Computed values

Q: What does PET-OMAD-S (machine-learned potential) give for Zr4CSb4 (I4/mmm)?
A: The volume is 29.9 Å^3/atom.

Q: What does PBEsol give for C2GeSi5 (Cm, No. 8)?
A: The DOS within ~0.2 eV of EF is 0.272 states/eV per atom.

Q: What does mBJ give for Y2CH2 (I-4m2, No. 119)?
A: The orientationally averaged effective hole mass (harmonic average) is 0.498 m0.

Q: What does HSE06 give for Sr2TiPbO6 (P4/mmm)?
A: The computed lowest direct bandgap is 1.881 eV.

Q: What does PBE give for Pb2SSe (Amm2, No. 38)?
A: The orientationally averaged effective hole mass (harmonic average) is 0.213 m0.

In the lab, unstrained InAs (cubic, F-43m) shows a bulk modulus of 58 GPa.
Q: What does PET-MAD-S 1.6 (machine-learned potential) give for wurtzite InAs (P6_3mc, No. 186) (keeping the InP lattice)?
A: The compression modulus is 87 GPa.

Q: What does PET-OMat-S (machine-learned potential) give for ZrWN2 (P4/mmm, No. 123) (external pressure of 3 GPa)?
A: The volume is 11.0 Å^3/atom.

Q: What does r²SCAN give for AgAuF4 (I4/mcm) (+2% biaxial strain in the (001) plane, other dimensions held)?
A: The E(ε) − E(0) is 2.451 meV atom⁻¹ and the mean biaxial stress (tension positive) is 1.948 GPa.